DFT results

HSE06 hybrid DFT gives a (001) slab of ordered Zr0.5Ti0.5N (I41/amd) (thickness t = 4.4 Å) (remark: doubtful: it includes the strain energy of another functional's geometry) a surface energy γ of 1.5 J/m^2.
r2SCAN meta-GGA predicts that the (10-10) surface of Co2Ga2Ge (P-3m1) (6.8 Å film) has a surface energy γ of 1.9 J/m^2.